Simulation summary

With transition-state theory on optB88-vdW//r2SCAN+rVV10 (no better than guessing on published processes), we obtain for the initial uptake of bis(ethylcyclopentadienyl)ruthenium after the inhibitor (tert-butyl)(dimethylamino)dimethylsilane (100 Pa; a layer with a one-molecule gap in each cell wherever it stays, which leaves SiOCH with none) on bare Cu(111) versus methylated amorphous SiO2 (a model of SiOCH), with 2.8 Si-CH3 and 1.4 OH per nm² (precursor at 10 Pa) (remark: r2SCAN+rVV10 missed its lab check on sticking probabilities; first steps on ideal surfaces, not a film's selectivity; one patch of a glass that a learned potential made; the limits are for a further step that takes 1 s or no time; the slab may have a lower form; this approach missed its lab check on selectivity; uptake on Cu(111) may be too high; uptake on SiOCH may be too high) a lower limit of the common logarithm of the Cu(111)-to-SiOCH uptake-rate ratio at 150 °C of 9.4, a lower limit of the common logarithm of the Cu(111)-to-SiOCH uptake-rate ratio at 250 °C of 9.8, a lower limit of the common logarithm of the Cu(111)-to-SiOCH uptake-rate ratio at 350 °C of 7.6, an upper bound on log10 of the uptake-rate ratio, Cu(111) to SiOCH, at 150 °C of 18.1, an upper bound on log10 of the uptake-rate ratio, Cu(111) to SiOCH, at 250 °C of 13.2 and an upper bound on log10 of the uptake-rate ratio, Cu(111) to SiOCH, at 350 °C of 10.4.